Simulation summary

1. RbInO2 (space group P63/mmc, no. 194), carriers: electrons: a thermal average over PBEsol's bands (fitted to HSE06's) electron conductivity effective mass (HSE06) 0.313 mₑ